Computed values

r2SCAN with HSE06 band edges predicts that Li on Hg's site in Ag2HgSiS4 (Pmn21) has a transition level above valence band (0/-1) of 0.07 eV and a transition level below conduction band (0/-1) of 1.58 eV.